underdense amorphous InGaZnO₄ of density 5.24 g/cm³, Ga atom (bonded to 4 O at 1.82 to 1.87 Å) (the higher in coupling of 2 such), defect-free, quenched sample 8 by LAK on r2SCAN geometries (remark: such values missed their lab check; a learned potential made the glass) -> ⁷¹Ga quadrupolar coupling constant C_Q 7.1 MHz